According to DFT-PBE, a neutral N interstitial in cubic Al (Fm-3m, cubic) (27-atom supercell, referenced to the pure elements) (remark: doubtful) has a ΔEf of -0.70 eV.

At the revPBE level, a neutral vacant Ga site in CuAu-ordered AsGa2Sb (32-atom supercell, referenced to the pure elements) (remark: doubtful: it includes the strain energy of another functional's geometry) shows a ΔEf of 2.19 eV.